Calculated properties

| crystal | space group | functional | result |
|---|---|---|---|
| Ni2IrPt3 | Cmmm | DFT-r2SCAN | orbital-resolved DOS at E_F for Ni 3d (eV⁻¹ per Ni atom) 1.20; orbital-resolved DOS at E_F for Ir 5d (eV⁻¹ per Ir atom) 1.63; orbital-resolved DOS at E_F for Pt 5d (eV⁻¹ per Pt atom) 0.76 |
| LaY3Mg | C2/m | DFT-r2SCAN | orbital-resolved DOS at E_F for La 5d (eV⁻¹ per La atom) 0.81; orbital-resolved DOS at E_F for La 4f (eV⁻¹ per La atom) 0.11; orbital-resolved DOS at E_F for Y 4d (eV⁻¹ per Y atom) 0.87 |
| EuMgNi2Ge2 | P-3m1 | DFT-r2SCAN | orbital-resolved DOS at E_F for Eu 5d (eV⁻¹ per Eu atom) 0.44; orbital-resolved DOS at E_F for Eu 4f (eV⁻¹ per Eu atom) 0.84; orbital-resolved DOS at E_F for Ni 3d (eV⁻¹ per Ni atom) 0.55; orbital-resolved DOS at E_F for Ge 4s (eV⁻¹ per Ge atom) 0.027; orbital-resolved DOS at E_F for Ge 4p (eV⁻¹ per Ge atom) 0.46 |
| manganese disulfide | Pnnm | DFT-r2SCAN | orbital-resolved DOS at E_F for Mn 3d (eV⁻¹ per Mn atom) 0.19; orbital-resolved DOS at E_F for S 3p (eV⁻¹ per S atom) 0.25 |
| ZrNb2Ga2 | P4/mbm | DFT-r2SCAN | orbital-resolved DOS at E_F for Zr 4d (eV⁻¹ per Zr atom) 0.77; orbital-resolved DOS at E_F for Nb 4d (eV⁻¹ per Nb atom) 0.93; orbital-resolved DOS at E_F for Ga 4s (eV⁻¹ per Ga atom) 0.006; orbital-resolved DOS at E_F for Ga 4p (eV⁻¹ per Ga atom) 0.11 |
| Ca2Au2Al3 | C2/m | DFT-r2SCAN | orbital-resolved DOS at E_F for Ca 3d (eV⁻¹ per Ca atom) 0.51; orbital-resolved DOS at E_F for Au 5d (eV⁻¹ per Au atom) 0.10; orbital-resolved DOS at E_F for Al 3p (eV⁻¹ per Al atom) 0.49 |
| Y2Sc4Si3O2 | I4/mmm | DFT-r2SCAN | orbital-resolved DOS at E_F for Y 4d (eV⁻¹ per Y atom) 0.77; orbital-resolved DOS at E_F for Sc 3d (eV⁻¹ per Sc atom) 0.68; orbital-resolved DOS at E_F for Si 3p (eV⁻¹ per Si atom) 0.16; orbital-resolved DOS at E_F for O 2p (eV⁻¹ per O atom) 0.034 |
| YPtAl5 | P4/mmm | DFT-r2SCAN | orbital-resolved DOS at E_F for Y 4d (eV⁻¹ per Y atom) 0.44; orbital-resolved DOS at E_F for Pt 5d (eV⁻¹ per Pt atom) 0.15; orbital-resolved DOS at E_F for Al 3p (eV⁻¹ per Al atom) 0.23 |
| SmAuSb2 | P4/nmm | r2SCAN+rVV10 | orbital-resolved DOS at E_F for Sm 5d (eV⁻¹ per Sm atom) 0.26; orbital-resolved DOS at E_F for Au 5d (eV⁻¹ per Au atom) 0.073; orbital-resolved DOS at E_F for Sb 5s (eV⁻¹ per Sb atom) 0.029; orbital-resolved DOS at E_F for Sb 5p (eV⁻¹ per Sb atom) 0.36 |
| Rh2VGe | I4/mmm | DFT-r2SCAN | orbital-resolved DOS at E_F for Rh 4d (eV⁻¹ per Rh atom) 0.25; orbital-resolved DOS at E_F for V 3d (eV⁻¹ per V atom) 0.87; orbital-resolved DOS at E_F for Ge 4s (eV⁻¹ per Ge atom) 0.016; orbital-resolved DOS at E_F for Ge 4p (eV⁻¹ per Ge atom) 0.12 |
| Y2AlGe | Amm2 | DFT-r2SCAN | orbital-resolved DOS at E_F for Y 4d (eV⁻¹ per Y atom) 0.49; orbital-resolved DOS at E_F for Al 3p (eV⁻¹ per Al atom) 0.19; orbital-resolved DOS at E_F for Ge 4s (eV⁻¹ per Ge atom) 0.004; orbital-resolved DOS at E_F for Ge 4p (eV⁻¹ per Ge atom) 0.088 |
| YSc2ZnO | P4/mmm | DFT-r2SCAN | orbital-resolved DOS at E_F for Y 4d (eV⁻¹ per Y atom) 0.54; orbital-resolved DOS at E_F for Sc 3d (eV⁻¹ per Sc atom) 0.74; orbital-resolved DOS at E_F for Zn 3d (eV⁻¹ per Zn atom) 0.014; orbital-resolved DOS at E_F for O 2p (eV⁻¹ per O atom) 0.018 |